According to r²SCAN+D3(BJ)-ATM, a Cd(Ca) center in Ca2RhAgN (calcium rhodium silver nitride) (P4/mmm) (1 in 12) has a ΔE_sub of 2.1 eV.
According to hybrid DFT (HSE06), Sr substituting for Cs in Cs2PdI2Cl4 (I4/mmm) (1 in 8) (remark: doubtful: it includes the strain energy of another functional's geometry) has a ΔE_sub of -1.2 eV.